Simulation summary

According to PBEsol, Al$_4$BAs$_5$ (R3m, no. 160) has a direction-averaged hole mass m$_h$ (harmonic mean) of 0.175 m₀. According to r2SCAN+rVV10, AgZr2Al (P4/mmm) (on the lattice of MgZr2Al) has an electronic density of states near the Fermi level (within about 0.2 eV) of 0.931 states/eV per atom and an average band velocity magnitude at E$_F$ of 3.853 10⁵ m/s. At the PBEsol level, LaPtZn (P-6m2) shows a Debye temperature from elastic constants of 145.9 K. At the PBEsol level, Cd$_2$GeSiBi$_4$ (I$\bar{4}$, no. 82) shows a calculated electronic band gap of 0.00 eV. According to rMS-RPBEl, In$_7$N$_3$As$_3$Sb (Imm2, no. 44) (-0.8% [001] uniaxial strain) has an electronic density of states near the Fermi level (within about 0.4 eV) of 0.143 states/eV per atom. According to r2SCAN-L, Ag4Pt2GaGe (P-6m2) has an electronic density of states near the Fermi level (within about 0.2 eV) of 0.426 states/eV per atom. According to HSEsol, MgCdZnSe3 (Cm) has a calculated direct band gap of 2.235 eV. According to HSE06, Li$_2$SiS$_3$ (Cmc2$_1$, no. 36) (at 4 GPa) has a calculated electronic band gap of 4.16 eV. At the PET-MAD-S 1.6 (machine-learned potential) level, Zn2Y2Cu2As3P (Cm) shows a frequency of the lowest Γ-point optical mode (negative values denote imaginary frequencies) of 67.06 cm⁻¹. At the PBEsol+DMFT level, VWMoRu (F$\bar{4}$3m, no. 216) shows a largest paramagnetic-state d-shell local moment at long times of 0.272 μ_B, a largest unscreened (instantaneous) d-shell local moment of 1.871 μ_B and a ratio of the quasiparticle effective mass to the band mass of 1.194. According to SevenNet-l3i5 (machine-learned potential), TaTiW3 (I4mm) has an elastic stiffness constant C$_{44}$ of 60.72 GPa, a VRH Poisson's ratio of 0.384, a longitudinal sound speed in the polycrystalline material of 4.535 km/s, a polycrystalline shear wave velocity of 1.967 km/s and a Debye temperature from elastic constants of 260.1 K. At the HSE06 level, half-Heusler TiIrSb shows a cell volume per atom of 19.0 Å³ per atom. According to HSE06, iridium oxide (P4$_2$/mnm, no. 136) (+2% [100] uniaxial strain) has a frequency of the lowest Γ-point optical mode (negative values denote imaginary frequencies) of 190.3 cm⁻¹. According to PET-OMat-S (machine-learned potential), Ga$_5$P$_4$As (R3m, no. 160) has a cell volume per atom of 21.4 Å³ per atom. At the PET-OMAD-S (machine-learned potential) level, Zr$_2$PtPdSi$_2$ (P$\bar{6}$m2, no. 187) (remark: without LO-TO splitting) shows a highest optical phonon frequency at Γ of 381 cm⁻¹. At the PBEsol level, Ga$_7$P$_3$As$_3$Sb (R3m, no. 160) (+2.4% [0001] uniaxial strain) shows a calculated electronic band gap of 0.00 eV. According to BEEF-vdW, Ga$_2$NP (R3m, no. 160) (remark: without LO-TO splitting) has a highest optical phonon frequency at Γ of 595 cm⁻¹. According to HSE06, dicopper tin trisulfide (Imm2, no. 44) ((001) plane strained biaxially by -2%) (remark: doubtful) has a calculated electronic band gap of 0.64 eV. According to HISS, CsCoO$_2$ (P4/nmm, no. 129) (remark: not the ground state) has a calculated electronic band gap of 3.46 eV. According to LDA, NbTaRuC (P$\bar{6}$m2, no. 187) has a cell volume per atom of 13.3 Å³ per atom. At the SCAN level, Ti$_4$Al$_3$ (P6/mmm, no. 191) shows an electronic density of states near the Fermi level (within about 0.2 eV) of 0.538 states/eV per atom. At the PBEsol level, Zn$_5$S$_3$Se$_2$ (R$\bar{3}$m, no. 166) shows a cell volume per atom of 16.8 Å³ per atom. According to r2SCAN, rock-salt NaBr (Fm-3m) (+3.38% shear strain between [110] and [001]) has a frequency of the lowest Γ-point optical mode (negative values denote imaginary frequencies) of 137.6 cm⁻¹. According to PBEsol, monoclinic Cu₂B₂STeSe₂ (No. 5) has a direction-averaged hole mass m$_h$ (harmonic mean) of 0.257 m₀, a G$_{VRH}$ of 52.62 GPa, a Young's modulus E in the Hill approximation of 134.3 GPa, a maximum zone-centre vibrational frequency of the computational cell of 610.4 cm⁻¹, a mixing enthalpy with respect to C2 Cu$_2$B$_2$SSe$_3$ and C2 Cu$_2$B$_2$STe$_3$ of 13.69 meV per atom and a VRH Poisson's ratio of 0.276.